Computed values

Ca3PtZn (space group P21/c, #14) was studied in r2SCAN meta-GGA, where its volume per atom equals 26.7 Å³/atom. RbPdVS4 (space group I4/mcm) was studied in r2SCAN+rVV10, where its volume per atom equals 27.8 Å³/atom. BaNiAu11 (space group C2/m, #12) was studied in r2SCAN meta-GGA, where its volume per atom equals 19.1 Å³/atom. Within r2SCAN+U, Zn3FeO4 (space group Amm2, #38) is found to have a volume per atom of 12.0 Å³/atom. K3Al2Sb3 (space group Cmcm, #63) was studied in r2SCAN+rVV10, where its volume per atom equals 33.9 Å³/atom. MoTeS (space group R3m) was studied in r2SCAN+rVV10, where its volume per atom equals 21.4 Å³/atom. Tl5USe4 (space group C2/m, #12) was studied in r2SCAN+rVV10, where its volume per atom equals 30.4 Å³/atom. Within r2SCAN+rVV10, K2TlGaBr4 (space group P2/m) is found to have a volume per atom of 34.2 Å³/atom. Within r2SCAN+rVV10, LaAg8Te6 (space group R-3, #148) is found to have a volume per atom of 26.2 Å³/atom. Within r2SCAN meta-GGA, CaYPt4 (space group F-43m) is found to have a volume per atom of 18.6 Å³/atom. Sc3Fe8Al (space group R3m, #160) was studied in r2SCAN meta-GGA, where its volume per atom equals 14.2 Å³/atom. Rb3CrH6 (space group Fm-3m, #225) was studied in r2SCAN meta-GGA, where its volume per atom equals 17.2 Å³/atom. Within r2SCAN+rVV10, La2CoNi (space group R3m, #160) is found to have a volume per atom of 25.5 Å³/atom. NiScF5 (space group C2/c, #15) was studied in r2SCAN+U, where its volume per atom equals 12.8 Å³/atom. Na2TlNpBr6 (space group R3) was studied in r2SCAN+rVV10, where its volume per atom equals 33.2 Å³/atom. Within r2SCAN+rVV10, CmBr2 (space group P63/mmc) is found to have a volume per atom of 30.4 Å³/atom.